Pt(111) with one top-layer Pt atom replaced by O, O relaxes off the site | RPBE on rescaled rev-vdW-DF2 geometries (remark: the same calculation in rev-vdW-DF2 missed its lab check on pure metals; metastable, as the impurity lies lower away from the site) | ΔE for host + H2O(g) → host with O replacing one Pt + H2(g) + Pt(s) 2.21 eV | segregation energy relative to the equivalent site 4.6 Å below the surface (negative if this site is favored) -1.39 eV
SiF4 adsorbate on the (0001) surface of α-quartz SiO2 with a geminal silanol coverage of 9.7 per nm², coverage 0.70 per nm², intact | r2SCAN+rVV10 (remark: this method missed its lab check) | ΔE_ads (negative means binding) -0.33 eV
Cu2TiAl (Fm-3m) | RPBE (remark: not checked against measurements) | areal ballistic conductance for transport normal to the (001) plane 0.588 ×10¹⁵ S/m² | areal ballistic conductance for transport normal to the (110) plane 0.627 ×10¹⁵ S/m² | areal ballistic conductance for transport normal to the (111) plane 0.669 ×10¹⁵ S/m² | ballistic conductance per area, mean over all planes 0.633 ×10¹⁵ S/m²
gas-phase dissociative electron attachment e⁻ + Se(vinyl) → Se + C2H3⁻ | ωB97M-V//ωB97X-D3(BJ) (remark: not checked against measurements) | thermodynamic threshold (T = 0 K) 2.50 eV
hexagonal TaSi2 (P6_222, no. 180), Co_Ta center | GGA-PBEsol (remark: not checked against measurements; it's magnetic in only some functionals) | formation energy relative to the most stable Co site in the extreme Ta-rich limit, where a native defect has zero formation energy 2.98 eV | formation energy relative to the most stable Co site in the extreme Si-rich limit, where a native defect has zero formation energy 0.00 eV | formation energy relative to the most stable Co site, at the midpoint of the chemical potential range 0.00 eV
gaseous Sn(O)H, name: hydridooxotin | ωB97M-V//ωB97X-D3(BJ) | O 2p character of the added electron's orbital in the geometry-optimised anion 62 % | H 1s character of the added electron's orbital in the geometry-optimised anion 13 % | Sn 5p character of the added electron's orbital in the geometry-optimised anion 12 % | Sn 5s character of the added electron's orbital in the geometry-optimised anion 9 % | root-mean-square (RMS) radius of the orbital occupied by the extra electron in the geometry-optimized anion 1.9 angstrom
Al-doped monoclinic HfO2 (P21/c) with Al on 6.25% of cation sites and charge-compensating vacancies on 1.56% of O sites, clamped to the polar phase's (001) plane at 0% biaxial strain, in its own lowest orientation, one quasi-random Hf30Al2O63 cell | r2SCAN+rVV10 | average Born effective charge of Al 3.32 e | average Born effective charge of Hf 5.08 e | average Born effective charge of O -2.52 e
L12 Al3Sc(111) / Si-terminated fluorite NiSi2(111) junction, listed from the bottom up, matched at 3:7 surface cells, strained by up to 0.3%, each crystal's close-packed rows turned from the last one's by 11° | r²SCAN (remark: this method missed its lab check; an idealized interface) | work of adhesion between Al3Sc (bottom) and NiSi2 (top) 1.82 J/m^2
gaseous WO | r2SCAN-D4//PBE0-D3(BJ) (remark: spin-orbit coupling is treated only roughly; a ground state's spin is unsure) | relative energy of the broken-symmetry singlet (triplet = 0) -4.6 kJ/mol
P6_3mc ZnO with a substitutional Ga_Zn concentration of 8.8×10²⁰ cm⁻³ (2.08% of Zn sites), periodic array of neutral dopants, at the undoped r2SCAN lattice, no spin-orbit coupling | r²SCAN (remark: not checked against measurements) | height of the Fermi level above the conduction band bottom 1.061 eV
Si(100)-(2×1) with one Si–NH2 and one Si–H per dimer and all Si–NH2 sites along the same edge of the row, reaction aniline → NHPh* + H* (by N-H scission, opening one of the surface's Si-Si bonds), 1.18 nm² cell, gas at 10 Pa | transition-state theory on rev-vdW-DF2//r2SCAN+rVV10 (remark: this method missed its lab check on sticking probabilities; the product can fall back, so it assumes a further step that takes 1 s; the saddle covers only part of the step) | log10 of the site-normalized net reaction rate in s⁻¹ at 150 °C, with competing channels neglected -8.6 | log10 of the site-normalized net reaction rate in s⁻¹ at 250 °C, with competing channels neglected -8.0 | log10 of the site-normalized net reaction rate in s⁻¹ at 350 °C, with competing channels neglected -8.9 | log10 of the site-normalized net reaction rate in s⁻¹ at 450 °C, with competing channels neglected -9.5
hydroxylated (-111) surface of monoclinic ZrO2, with 4.5 bridging OH groups per nm², reaction [C4H10O3P]H* + MoO2Cl2 → [C4H10O3P]MoO2Cl* + HCl at a full inhibitor layer of butylphosphonic acid (bound by BuPO3H2 + OH* → PC4H10O3* + H2O; 4.5 per nm²), 1.33 nm² cell, gas at 10 Pa | transition-state theory on optB88-vdW//r2SCAN+rVV10 (remark: not checked against measurements; a chelated product may be lower; the reference layer relaxed to a lower form; the separated products may be too high; with estimated vibrations) | Arrhenius-form activation energy for release of the gaseous product from the surface at 400 °C 0.51 eV | log10 k in s⁻¹ for the product desorption step at 400 °C 11.2
In-doped 4H-SiC (P6₃mc, 1.0×10²¹ cm⁻³, 2.08% of C sites substituted), periodic array of neutral dopants, site beside 4 Si (hexagonal), at the undoped r2SCAN lattice, site symmetry 3m, no spin-orbit coupling | HSE06 on r2SCAN geometries (remark: not checked against measurements; another form is close in energy, and other methods may prefer it) | root-mean-square matrix element for hole scattering by dopants, multiplied by the cell volume, at wavevector transfer 0.68 Å⁻¹ and 0.26 eV from the band edge 45 eV Å³
neutral aqueous hydrolysis of the Si-O bond in the HSQ model cluster SiH3-OSiH3, 3 further explicit waters, in pure water, associative path | ωB97M-V/SMD//B3LYP-D4 (remark: this method missed its lab check; the change with temperature is unreliable) | Gibbs free energy barrier at 80 °C (largest rise from the reactants or any preceding minimum) 97.4 kJ/mol | log10 of the Eyring rate constant per bond (s⁻¹) in pure water at 80 °C -1.5 | Gibbs free energy barrier at 160 °C (largest rise from the reactants or any preceding minimum) 111.3 kJ/mol | log10 of the Eyring rate constant per bond (s⁻¹) in pure water at 160 °C -0.5
orthorhombic TiSi2 (Cmcm, no. 63), H_i center, most stable site, H next to 2 Si and 2 Ti | r²SCAN | shortest hydrogen-silicon distance 1.74 angstrom | shortest hydrogen-titanium distance 1.90 angstrom | separation of the hydrogen atom from the closest ideal H-neighboring silicon lattice site 1.60 angstrom
alpha-GaN, N_Ga center, charge +1, spin 1/2, about C3v symmetry, nucleus: N with 3 Ga at 1.87 Å, 2.5 Å from the atom with the most spin | r2SCAN on HSE06 geometries | e²Qq/h (¹⁴N) -0.64 MHz | spin density integrated over the atom's Voronoi cell 0.214 electrons
O vacancy near the amorphous HfO2/amorphous InGaZnO4 interface, 2.0 Å into the amorphous InGaZnO4 from interface 2, total charge +2, reaction: H in the O vacancy + H on a nearby anion → the vacancy + H2 | HSE06 + transition-state theory with a kT/h prefactor (remark: one path at one site in one model; an end point may not be fully relaxed; may include a change elsewhere in the stack; a higher saddle may be missing; not checked against measurements) | common logarithm of the zero-point-corrected back-reaction rate in s⁻¹ at 125 °C 2.2 | common logarithm of the zero-point-corrected back-reaction rate in s⁻¹ at 400 °C 6.8
Ti(OiPr)4 adsorbed on Ru(0001), with a full layer of H in fcc hollows, coverage 0.63 per nm², intact | rev-vdW-DF2 (remark: not checked against measurements) | ΔE_ads (negative means binding) -1.01 eV
amorphous In-Zn oxide (In:Zn = 1:1), O atom (bonded to 3 In and 1 Zn; 3.63 Å from the defect) at an O vacancy holding two H (charge +2; as one H on metal and a hydroxyl; the missing O was bonded to 2 In and 1 Zn; nearest metals Zn at 1.9 Å, In at 2.0 Å, In at 2.3 Å, In at 3.2 Å and In at 3.4 Å) | r²SCAN (remark: such values missed their lab check; a learned potential made the glass) | nuclear quadrupole coupling constant C_Q of ¹⁷O 1.78 MHz | asymmetry parameter η of the electric field gradient tensor 0.18
aqueous-phase hydrolysis of the Ge-O linkage by H3O⁺ in the GeCl3-OGeH3 cluster representing GeO2, 3 further explicit waters, etchant at 1 mol/L, associative path | LC-ωPBE-D3(BJ)/SMD//B3LYP-D4 (remark: this method missed its lab check; in ωB97M-V/SMD it lies below a neighboring minimum, so is no barrier from that side) | G(TS2) − G(separated reactants) for H transfer at 25 °C 62.2 kJ/mol | free energy of the H-transfer transition state TS3 relative to the isolated reactants at 25 °C 60.5 kJ/mol
rutile TiO2 with 1 Ti replaced by Ca and 2 interstitial hydrogen in a supercell of 8 formula units, lowest arrangement found, stress-free, space group Cm, the ideal rutile cell's axes a ≤ b | LDA (remark: the same calculation in r2SCAN+rVV10 missed its lab check; undoped rutile TiO2 comes out much too soft) | soft TO mode frequency for E ∥ a 196 cm-1 | soft-mode wavenumber along b 170 cm-1 | soft phonon frequency for polarization along c 242 cm-1 | relative weight of the soft mode in the phonon part of the permittivity (E ∥ a) 0.50 | fractional soft-mode contribution to ε_ion along b 0.21 | Δε_soft/ε_ion along c 0.30
InGaZnO4 (P2/m), W on In's site next to a vacancy of Zn, Ga and Zn ordered in rows, charge +2, spin 1/2, on the In site with 6 O at a mean 2.19 Å, about C1 symmetry, nucleus: Ga with 4 O at 1.85 to 1.88 Å, 2.54 Å from the atom with the most spin | r2SCAN on HSE06 geometries (remark: not fully relaxed; the isotropic part lacks core polarization; in a test radical the isotropic part was over 25% off the all-electron value) | ⁶⁹Ga isotropic hyperfine coupling -51.9 MHz | Ga-69 dipolar hyperfine constant A_dip (A∥ = A_iso + 2A_dip) 0.65 MHz
hydroxylated rutile SnO2(110), with 4.7 terminal OH and 4.7 bridging OH per nm², band of the Sn-O stretch of OH bonded to Sn (mixed with the torsion of OH bonded to Sn; 6 modes per cell), 1.3 nm² cell | GGA-PBEsol | mean bond distance of the stretching bonds 2.054 angstrom
aqueous [Ni(C6H4NO2)(H2O)4]⁺ ion, octahedral, triplet, ligand bound by 1 carboxyl O and 1 ring N; ligand, in any protonation state: picolinate | B3LYP-D4/C-PCM with no outer waters | Ni–O_carboxyl bond distance 2.037 angstrom | Ni–N(ring) distance 2.047 angstrom | shortest Ni–O(aqua) bond length 2.101 angstrom | longest Ni–O(H2O) bond 2.122 angstrom